Calculated properties

1. titanium ruthenium germanide (TiRuGe) (Pnma), As_Ge, 1-in-8 replacement: DFT-HSE06 substitutional energy -0.28 eV
2. Mg4Pt3 (R-3m), Au substituting for Pt (14-fold site), 1 in 12: MS0 (remark: doubtful: it includes the strain energy of another functional's geometry) substitutional energy 0.22 eV
3. α-PbO2 (Pbcn), Sc substituting for Pb, 1 in 8: DFT (LDA) (remark: doubtful: it includes the strain energy of another functional's geometry) substitutional energy -5.19 eV
4. hafnium cobalt germanide (HfCoGe2) (P4/nmm), Sc_Hf, 1-in-8 replacement: DFT-PBEsol substitutional energy -0.20 eV